1. Os₂NbLu [P4/mmm, #123]: DFT (r2SCAN) mean net atomic charge of Lu from Bader analysis 1.52 e, mean net atomic charge of Nb from Bader analysis 1.43 e, mean net atomic charge of Os from Bader analysis -1.48 e
2. Ag₂RhLa₂ [C2/m, #12]: DFT (r2SCAN) mean net atomic charge of La from Bader analysis 1.37 e, mean net atomic charge of Rh from Bader analysis -1.13 e, mean net atomic charge of Ag from Bader analysis -0.81 e
3. Mo₂TaHf [P4/mmm, #123]: DFT (r2SCAN) mean net atomic charge of Hf from Bader analysis 1.07 e, mean net atomic charge of Ta from Bader analysis 0.52 e, mean net atomic charge of Mo from Bader analysis -0.80 e
4. GaCu₂Ca₅ [I4/mcm, #140]: DFT (r2SCAN) mean net atomic charge of Ca from Bader analysis 1.25 e, mean net atomic charge of Cu from Bader analysis -1.70 e, mean net atomic charge of Ga from Bader analysis -2.85 e